Simulation summary

## ZnRhSrBa (R3m)
r²SCAN+rVV10 results
magnitude of e²qQ/h at the Zn site: 23.6 MHz
maximum zinc nuclear quadrupole resonance (NQR) frequency: 7.08 MHz